First-principles data

r2SCAN+rVV10 predicts that tetrakis(dimethylamido)hafnium adsorbed on a full inhibitor layer of p-toluidine (bound by toluidine → C7H8N* + ½ H2; 2.0 per nm²), less one molecule per cell, on bare tungsten(110) (1.48 nm² supercell) has a shortest adsorbate–surface N–W distance (N of the adsorbate, W of the surface) of 2.35 angstrom, a shortest adsorbate–surface Hf–W distance (Hf of the adsorbate, W of the surface) of 3.16 angstrom, a precursor Hf height relative to the top of the undisturbed layer (highest heavy atom) of 0.8 angstrom and a Bader net charge of the adsorbate of -0.28 e.